Calculated properties

1. tetragonal U3P2S2 [I-4, tetragonal]: r²SCAN (remark: the crystal is unstable) energy given off in reacting with ice 2.74 eV per molecule
2. orthorhombic UTcB4 [Cmmm, orthorhombic]: r²SCAN energy given off in reacting with ice 1.70 eV per molecule
3. rhombohedral MgAc2ZrO6 [R-3, rhombohedral]: r²SCAN energy given off in reacting with ice 0.51 eV per molecule
4. orthorhombic UCrB4 [Pbam, orthorhombic]: r²SCAN energy given off in reacting with ice 2.41 eV per molecule
5. trigonal UPtAs [P-3m1, trigonal]: r²SCAN energy given off in reacting with ice 1.84 eV per molecule